Q: What does GLLB-SC give for LiNaNbO$_6$Ta (R3)?
A: The hole mass (harmonic mean over directions) is 4.327 m_e.

Task: estimate the DFT (PBEsol) result for AlGaN$_2$ (P3m1).
Answer: hole mass (harmonic mean over directions) 0.707 m_e

Q: What does DFT-LDA give for Al$_2$BiO$_6$Sc (I$\bar{4}$2m)?
A: The hole mass (harmonic mean over directions) is 0.973 m_e.

Q: What does GLLB-SC give for O$_8$Si$_3$Sn (C2/m) (+1% biaxial strain in the (100) plane)?
A: The hole mass (harmonic mean over directions) is 1.575 m_e.